A Ga atom (bonded to 4 O; 3.33 Å from the defect) at interstitial H (charge +1; as a hydroxyl; nearest metals Ga at 2.4 Å, Zn at 2.4 Å, In at 3.1 Å, Ga at 3.3 Å and Ga at 3.3 Å) in a-InGaZnO4 (low density, 5.24 g/cc) was studied in LAK on r2SCAN geometries (remark: such values missed their lab check; a learned potential made the glass), where its ⁷¹Ga quadrupolar coupling constant C_Q equals 24.3 MHz.